Simulation summary

According to r2SCAN+D3(BJ), Hf1 Se1 Te1 (space group #12) (+1.5% biaxial strain in the (100) plane, other dimensions held) has a lowest zone-centre optic mode frequency (negative when imaginary) of 54.69 1/cm.
According to AM05, As1 Ca4 O1 Sb1 (space group #107) has a hole effective mass (harmonic mean over directions) of 0.294 m₀.
According to PBEsol, Ag3 Li1 Pd2 Y6 (space group #107) has an E_f of -0.45 eV/atom.
According to PET-MAD-S 1.6 (machine-learned potential), C2 Hf1 Zr2 (space group #166) has an E_f of -0.90 eV/atom.
At the HSE06 level, Mg2BeHgZn2Te3S3 (space group P1) (remark: doubtful: it includes the strain energy of another functional's geometry) shows a Mg2BeHgZn2Te6–Mg2BeHgZn2S6 mixing energy (C2 endmembers as reference) of 41.21 meV per atom.
At the r2SCAN level, Ba1 Ge2 La1 Si2 (space group #164) shows a phonon-limited in-plane resistivity ρab at room temperature of 46.29 uOhm cm, a phonon resistivity ρph parallel to c at room temperature of 163.7 uOhm cm, an electron-phonon mass enhancement parameter λ of 1.089 and an electron mean free path λ (300 K) of 3.098 nm.
According to WC, Ag1 Ga1 Mg1 Te3 (space group #8) has a calculated Eg^dir of 0.190 eV.
At the HSE06 level, Ca1 In1 N1 (space group #129) shows a lowest zone-centre optic mode frequency (negative when imaginary) of 101.4 1/cm.